First-principles data

PBEsol gives the (100) surface of PdNiSi2 (Pmn21) (6.8 Å film) a mean nearest-neighbour (NN) spacing of 2.284 Å, an extent of the slab's atomic coordinates along the surface normal of 4.990 Å and a separation of the closest pair of atoms of 2.212 Å.

PBEsol gives ordered PtGe0.5Si0.5(100) (Pmn21) (3.6 Å film) a mean nearest-neighbour (NN) spacing of 2.430 Å, an extent of the slab's atomic coordinates along the surface normal of 2.980 Å and a separation of the closest pair of atoms of 2.392 Å.

LDA gives Ti4TaNb2Al9 (Pmmm) a computed bandgap of 0.00 eV.

rev-vdW-DF2 predicts that the P_S defect (site 1 of 3) in MoWS3Te (P3m1) (1 in 12) has a substitutional energy of 1.53 eV.

SevenNet-0 (machine-learned potential) gives As substituting for Te (site 2 of 3) in VMoSTe3 (P3m1) (1 in 12) (remark: doubtful: it includes the strain energy of another functional's geometry) a substitutional energy of 0.09 eV.

GFN1-xTB (tight binding) gives HfGeSi4N8 (P1) a B_0 of 174 GPa.

r²SCAN predicts that the (11-20) surface of SnPb2SeTe2 (P-3m1) (8.9 Å film) has a CBM depth below vacuum of 3.71 eV.

MACE-MPA-0+D3(BJ) (machine-learned potential) gives the Va_In⁰ defect in ordered In0.25Ga0.75Se (P21/m) (32-atom cell, from the pure elements) a formation enthalpy of 2.13 eV.